formula	case	functional	remark	result
thermal ALD of Rh films on a Rh(111) substrate by alternating pulses of (EtCp)Rh(CHD) and H$_2$	doses: 10 Pa for 2 s then 100 Pa for 10 s, with 5 s purges, chd: 1,3-cyclohexadiene	a mean-field microkinetic model on rev-vdW-DF2 (worse than guessing on published processes)	this model missed its lab check; the model has no sink for the precursor's carbon, so any that stays limits growth; no growth of Rh, with solid C favoured; that may be false, as this functional puts deposition too far uphill; not yet steady	net areal density of Rh atoms added per cycle at 200 °C 0.037 atoms/nm²
CpRh(C2H4)2/purge/SiH$_3$N(CH$_3$)$_2$/purge sequence for thermal RhSi ALD on MnP-structured RhSi(011) with Si termination (cell axes b < a < c)	doses: 10 Pa for 2 s then 100 Pa for 10 s, with 5 s purges	a mean-field microkinetic model on r2SCAN+rVV10//rev-vdW-DF2 (worse than guessing on published processes)	this model missed its lab check; the model has no sink for the precursor's carbon, so any that stays limits growth; no growth of RhSi, with solid SiC favoured; that may be false, as this functional puts deposition too far uphill	net areal density of Rh atoms added per cycle at 100 °C 0.00 atoms/nm²; net areal density of Si atoms added per cycle at 100 °C 0.00 atoms/nm²